Au3Ag2 in P4/m, neutral Au vacancy (next to 6 Ag and 6 Au), 30-atom cell / r2SCAN / mean outward NN displacement Δr around the defect -0.040 angstrom / maximum displacement of a host atom from its unrelaxed position 0.075 angstrom